Calculated properties

compound  symmetry  system  method  remark  result
fergusonite praseodymium orthoniobate  -  -  DFT-r2SCAN  -  maximum phonon frequency 837 cm^-1; highest long-wavelength LO phonon frequency ωLO 837 cm^-1; average phonon wavenumber 350 cm^-1; Debye temperature from the mean phonon frequency 672 K; widest phononic band gap 106 cm^-1; phonon zero-point energy EZP 65.1 meV atom⁻¹
cubic antiperovskite NSbSr3  -  positive charge carriers (holes)  HSE06 with spin–orbit coupling  -  thermopower S with 1e+18 carriers/cm³ at 900 K 494 μV K⁻¹; thermopower S with 1e+19 carriers/cm³ at 900 K 372 μV K⁻¹; thermopower S with 1e+20 carriers/cm³ at 900 K 198 μV K⁻¹; thermopower S with 1e+21 carriers/cm³ at 900 K 91 μV K⁻¹
N3WY  Pmc21  -  DFT-r2SCAN  -  nonpolar reference energy per atom above the polar state 110 meV atom⁻¹
H5K3Pd  P4/mbm  electrons in the conduction band  HSE06 with spin–orbit coupling  -  maximum PF/τ at 300 K 13 ×10¹⁰ W/(m K² s); maximum PF/τ at 600 K 29 ×10¹⁰ W/(m K² s); maximum PF/τ at 900 K 37 ×10¹⁰ W/(m K² s)
AuLaO3  Pbcm  positive charge carriers (holes)  r2SCAN with spin–orbit coupling  -  thermopower S with 1e+18 carriers/cm³ at 900 K 795 μV K⁻¹; thermopower S with 1e+19 carriers/cm³ at 900 K 596 μV K⁻¹; thermopower S with 1e+20 carriers/cm³ at 900 K 398 μV K⁻¹; thermopower S with 1e+21 carriers/cm³ at 900 K 197 μV K⁻¹
LaMg3Sb3  R-3  -  r2SCAN+rVV10  -  per-axis rms displacement of La atoms from equilibrium at 0 K 0.038 Å; per-axis rms displacement of Mg atoms from equilibrium at 0 K 0.061 Å; per-axis rms displacement of Sb atoms from equilibrium at 0 K 0.040 Å
InIrO4  P21/c  600 K  DFT-r2SCAN  -  κL along a in a single 100 nm grain 4.9 W m-1 K-1; b-axis lattice thermal conductivity of a single 100 nm grain 5.0 W m-1 K-1; κL along c in a single 100 nm grain 5.8 W m-1 K-1
Zr2RuPdSb2  I-42d  -  DFT-r2SCAN  -  largest linear electro-optic coefficient 0.90 pm/V; maximum n³r 60.2 pm/V; max. EO figure of merit n³r/εr (εr parallel to the field) 2.42 pm/V
F8Sb2Zn  C2/m  electrons in the conduction band  r2SCAN with spin–orbit coupling  -  maximum PF/τ at 300 K 16 ×10¹⁰ W/(m K² s); maximum PF/τ at 600 K 39 ×10¹⁰ W/(m K² s); maximum PF/τ at 900 K 51 ×10¹⁰ W/(m K² s)
GeInSe  R-3m  positive charge carriers (holes)  r2SCAN with spin–orbit coupling  The undoped crystal's own electrons and holes change the coefficient by 10 μV/K or more up to 10¹⁸ per cm³ at 600 K and up to 10¹⁹ at 900 K, and the second set's often at heavier doping and lower temperature too. Those values hang on the gap, and on giving electrons and holes the same relaxation time. r2SCAN usually makes a gap too narrow. HSE06 gives these bands a gap of 0.72 eV  thermopower S with 1e+18 carriers/cm³ at 300 K 376 μV K⁻¹; thermopower S with 1e+19 carriers/cm³ at 300 K 191 μV K⁻¹; thermopower S with 1e+20 carriers/cm³ at 300 K 63 μV K⁻¹
Cl6Cs2HoNa  Fm-3m  positive charge carriers (holes)  DFT-HSE06  -  thermopower S with 1e+18 carriers/cm³ at 300 K 743 μV K⁻¹; thermopower S with 1e+19 carriers/cm³ at 300 K 545 μV K⁻¹; thermopower S with 1e+20 carriers/cm³ at 300 K 347 μV K⁻¹; thermopower S with 1e+21 carriers/cm³ at 300 K 152 μV K⁻¹
Cu3S3Y  R-3  -  DFT-r2SCAN  -  highest polar LO phonon frequency 328 cm^-1